| formula | system | functional | remark | E − E_polar [meV per 4-atom cell] |
|---|---|---|---|---|
| SnS-type single-layer SnSiSSe (top sublayer Si + Se, bottom sublayer Sn + S) | nonpolar reference, at the polar phase's lattice | LDA | not checked against measurements | 61.40 |